rev-vdW-DF2 run on F* + Si2H6* → HF* + SiH3SiH2* on Si-terminated C54-structured TiSi2(111) (remark: this method missed its lab check) finished: activation energy relative to the separately adsorbed reactants = 1.66 eV
optB88-vdW//rev-vdW-DF2 run on hydrogenation of the surface acac ligand to Hacac* by NH3*, leaving NH2*, on Mo(111), Hacac: acetylacetone (enol), acac: acetylacetonate (remark: the same calculation in rev-vdW-DF2 missed its lab check) finished: activation energy relative to the separately adsorbed reactants = 1.09 eV
r2SCAN+rVV10//rev-vdW-DF2 run on elementary step *Co(tmeda)Cl2 + *AlH3 → *Co(tmeda)Cl + *AlH3Cl on CoAl(110) (Al/Co-terminated), tmeda: tetramethylethylenediamine (remark: the same calculation in rev-vdW-DF2 missed its lab check; the energy of spin polarization is rev-vdW-DF2's; may be too high, as its change with spin is borrowed; only an estimate, as no saddle converged; the slab's lower magnetic state isn't used; further bonds break past the saddle) finished: activation energy relative to the separately adsorbed reactants = 0.09 eV
optB88-vdW//rev-vdW-DF2 run on reaction of adsorbed Al(CH3)2BrCl with adsorbed TiBr3 to give adsorbed Ti(CH3)Br3 and adsorbed Al(CH3)BrCl on Al-terminated γ-TiAl(110) (remark: the same calculation in rev-vdW-DF2 missed its lab check; only an estimate, as no saddle converged; further bonds break past the saddle) finished: activation energy relative to the separately adsorbed reactants = 0.80 eV
optB88-vdW//rev-vdW-DF2 run on the reaction RhCl(PF3)2* + Al(CH3)2* → Al(CH3)2Cl* + Rh(PF3)2* on Al/Rh-terminated RhAl(110) (remark: the same calculation in rev-vdW-DF2 missed its lab check; only an estimate, as no saddle converged; the top lies below the separated reactants or products) finished: activation energy relative to the separately adsorbed reactants = -0.44 eV
optB88-vdW//rev-vdW-DF2 run on the reaction MoOCl4* + Si* → MoOCl3* + SiCl* on Si-terminated Mo5Si3(110) (remark: the same calculation in rev-vdW-DF2 missed its lab check) finished: activation energy relative to the separately adsorbed reactants = 0.88 eV
optB88-vdW//rev-vdW-DF2 run on the reaction WOF4* + SiI3* → WOF3* + SiFI3* on Si-terminated tetragonal WSi2(112) (remark: the same calculation in rev-vdW-DF2 missed its lab check; further bonds break past the saddle) finished: activation energy relative to the separately adsorbed reactants = 0.43 eV
optB88-vdW//rev-vdW-DF2 run on Al(N(CH3)2)3* + IrF6* → Al(N(CH3)2)3F* + IrF5* on the Al/Ir-terminated IrAl(110) surface (remark: the same calculation in rev-vdW-DF2 missed its lab check; the surface itself rearranges; only an estimate, as no saddle converged; the top lies below the separated reactants or products) finished: activation energy relative to the separately adsorbed reactants = -0.02 eV
rev-vdW-DF2 run on the reaction CH2C(O)CHC(CH)O* + O* → CH2C(O)CHC(C)O* + OH* on Co(0001) (remark: this method missed its lab check) finished: activation energy relative to the separately adsorbed reactants = 1.44 eV
RPBE//rev-vdW-DF2 run on ALD surface step SiH4* + Cl* → SiH3* + HCl* on Rh(111) with 6.0 nm⁻² of preadsorbed Cl, slab cell with a surface area of 1.01 nm² (remark: a pose with a barely broken bond is lower; an adsorbed state may be short-lived; it may split as it lands) finished: activation energy relative to the separately adsorbed reactants = 0.57 eV
r2SCAN+rVV10//rev-vdW-DF2 run on elementary step CHCHCHC* + O* → CCHCHC* + OH* on Ni(111) (remark: the same calculation in rev-vdW-DF2 missed its lab check) finished: activation energy relative to the separately adsorbed reactants = 1.48 eV
r2SCAN+rVV10//rev-vdW-DF2 run on elementary step CCH2OH* + O* → CCHOH* + OH* on Ru(0001) (remark: the same calculation in rev-vdW-DF2 missed its lab check) finished: activation energy relative to the separately adsorbed reactants = 1.56 eV
RPBE//rev-vdW-DF2 run on surface reaction AlCl3* + NiCl2* ⟶ AlCl4* + NiCl* on the Al/Ni-terminated NiAl(110) slab (remark: only an estimate, as no saddle converged; further bonds break past the saddle) finished: activation energy relative to the separately adsorbed reactants = 0.70 eV
r2SCAN+rVV10//rev-vdW-DF2 run on MoNCl4(a) + H(a) → MoNCl3(a) + HCl(a) step on a β-Mo2N(001) slab with both Mo and N in the terminating layer (remark: the same calculation in rev-vdW-DF2 missed its lab check; the saddle is only one stage's, and another may be higher; DFT didn't follow the whole path; the saddle is mainly another motion than the bond's breaking) finished: activation energy relative to the separately adsorbed reactants = 2.67 eV
rev-vdW-DF2 run on elementary step CHCHCHCHCH* + O* → CHCHCHCHC* + OH* on Ir(111) (remark: this method missed its lab check) finished: activation energy relative to the separately adsorbed reactants = 1.38 eV
optB88-vdW//rev-vdW-DF2 run on surface reaction AlH(CH3)2I(ads) + TiI3(ads) → Ti(CH3)I3(ads) + AlH(CH3)I(ads) on Al-terminated Al3Ti(110) (remark: the same calculation in rev-vdW-DF2 missed its lab check; a bond is so stretched that an adsorbate may be little more than its pieces) finished: activation energy relative to the separately adsorbed reactants = 0.60 eV
RPBE//rev-vdW-DF2 run on surface reaction MoO(OH)* + H* → MoO* + H2O* on the Si-terminated Mo3Si(110) surface (remark: the saddle is only one stage's, and another may be higher; DFT didn't follow the whole path) finished: activation energy relative to the separately adsorbed reactants = 0.98 eV
optB88-vdW//rev-vdW-DF2 run on surface step SiBr* + H* → HBr* + Si* over Si-terminated MoSi2(112) (tetragonal phase) (remark: the same calculation in rev-vdW-DF2 missed its lab check; the surface itself rearranges) finished: activation energy relative to the separately adsorbed reactants = 1.35 eV
r2SCAN+rVV10//rev-vdW-DF2 run on reaction AlI* + H* → Al* + HI* on Al/Sc-terminated Al3Sc(111) (remark: the same calculation in rev-vdW-DF2 missed its lab check; only an estimate, as no saddle converged) finished: activation energy relative to the separately adsorbed reactants = 2.52 eV
rev-vdW-DF2 run on IrCl(CO)3* + SiI3* → Ir(CO)3* + SiClI3* on the Si-terminated IrSi(011) surface (b < a < c) (remark: this method missed its lab check; further bonds break past the saddle) finished: activation energy relative to the separately adsorbed reactants = 1.10 eV
r2SCAN+rVV10//rev-vdW-DF2 run on surface reaction Nb(CH3O)2* + H* → Nb(CH3O)* + CH3OH* on the Si-terminated NbSi2(10-12) surface (remark: the same calculation in rev-vdW-DF2 missed its lab check; a lower path, on which other bonds change too, may exist; only an estimate, as no saddle converged) finished: activation energy relative to the separately adsorbed reactants = 2.09 eV
r2SCAN+rVV10//rev-vdW-DF2 run on H2O* + O* → 2 OH* on the Si-terminated TaSi2(10-12) surface (remark: the same calculation in rev-vdW-DF2 missed its lab check; the surface itself rearranges) finished: activation energy relative to the separately adsorbed reactants = 0.17 eV
rev-vdW-DF2 run on the reaction Ni(tmeda)Cl2* + H* → Ni(tmeda)Cl* + HCl* on Ni/Si-terminated NiSi(111), tmeda: tetramethylethylenediamine (remark: this method missed its lab check; only an estimate, as no saddle converged; further bonds break past the saddle) finished: activation energy relative to the separately adsorbed reactants = 1.03 eV
optB88-vdW//rev-vdW-DF2 run on reaction Cu(acac)* + O* → Cu(CH3C(O)CHC(CH2)O)* + OH* on Cu(111), acac: acetylacetonate (remark: the same calculation in rev-vdW-DF2 missed its lab check) finished: activation energy relative to the separately adsorbed reactants = 0.66 eV